Simulation summary

r2SCAN+rVV10 run on Ca-Si co-doped wurtzite AlN with 4.17% Ca and 4.17% Si on the cation sites, zero stress, single Al44Ca2Si2N48 SQS, monodomain state finished: clamped-ion piezoelectric constant e33 = -0.44 C/m², internal-strain part of the piezoelectric constant e33 = 1.92 C/m², clamped-ion elastic constant C33 = 462 GPa
r2SCAN+rVV10 run on a free-standing (101) film of 3 cation layers cut from tetragonal (P42/nmc) HfO2, indexed on a 3.6 × 3.6 × 5.2 Å cell, in-plane lattice relaxed, with areas as cut, bare (remark: not checked against measurements; the film left that phase as it relaxed, and what it became depends on the search) finished: effective coordination number in cation layer 1 (counted from the surface, mean of both faces) = 6.9, effective coordination number in cation layer 2 (counted from the surface, mean of both faces) = 7.9
ωB97X-D3(BJ) run on gaseous SnCpCl3⁺, doublet, cation of: trichloro(cyclopentadienyl)tin finished: shortest Sn-C distance (center to ligand) = 2.227 Å, longest Sn-C distance (center to ligand) = 3.775 Å, Sn-Cl distance (center to ligand) = 2.267 Å, smallest Cl-Sn-Cl angle = 113 degrees, largest Cl-Sn-Cl angle = 114 degrees, smallest Cl-Sn-Cp angle = 81 degrees
transition-state theory with Eckart tunneling on PBE0-D3(BJ)//ωB97X-D3(BJ) run on the gas-phase ligand exchange IrH(CO)4 + Al(CH3)3 → Ir(CH3)(CO)4 + AlH(CH3)2 (remark: not checked against measurements) finished: log10 of the rate constant in cm³ molecule⁻¹ s⁻¹ (100 °C, high-pressure limit) = -39.9, log10 of the rate constant in cm³ molecule⁻¹ s⁻¹ (200 °C, high-pressure limit) = -34.6, log10 of the rate constant in cm³ molecule⁻¹ s⁻¹ (300 °C, high-pressure limit) = -31.1, log10 of the rate constant in cm³ molecule⁻¹ s⁻¹ (400 °C, high-pressure limit) = -28.6
harmonic transition-state theory on optB88-vdW//rev-vdW-DF2 run on O3* → O2* + O* on Rh(111) (remark: the same calculation in rev-vdW-DF2 missed its lab check on barriers; it probably has a faster way to split; no saddle, as the path falls straight to the products; a reactant or product has no intact minimum) finished: log10 of the backward rate constant in s⁻¹ (300 °C, per site at unit coverages) = -8.4
ωB97M-V//r2SCAN+rVV10 run on OH-terminated amorphous Al2O3 (7.2 OH nm⁻²), reaction O-H* + MoO2Cl2 → O-MoO2Cl* + HCl at a full inhibitor layer of chlorotrimethylsilane (bound by SiMe3Cl + H* → SiC3H9* + HCl; 2.7 per nm²), less one molecule per cell,, slab cell with a surface area of 1.11 nm² (remark: not checked against measurements; one patch of a glass that a learned potential made; the slab has a lower form) finished: transition-state energy (relative to the separated reactants) = 0.01 eV, activation barrier (from the adsorbed state) = 1.19 eV, reaction energy (from the separated reactants to the adsorbed products) = -0.71 eV, reaction energy (from the separated reactants to the separated products) = -0.34 eV
ωB97X-D3(BJ) run on pre-reactive complex for the protonolysis reaction AlF3 + H2O2 → Al(OOH)F2 + HF in the gas phase, 2S+1 = 1 finished: entropy at 298 K and 1 bar relative to the separated reactants = -148.8 J/(mol K), total Hirshfeld charge on the first reactant's atoms = -0.26 e
r2SCAN+rVV10 run on Co adatom (single) on Co(0001), top layer Co_3Al in composition (remark: not checked against measurements; the added element's arrangement is assumed) finished: hopping diffusion barrier in the easiest direction = 0.664 eV